Computed values

PbAs2O6 (P-31m), on the lattice of PbSb2O6; DFT-PBEsol (remark: doubtful; without LO-TO splitting); top optical phonon 642 cm⁻¹
tetragonal C4 Hf1 Nb2 Ta1 (P4/mmm); DFT-PBEsol; resistivity at 300 K 18.4 μΩ cm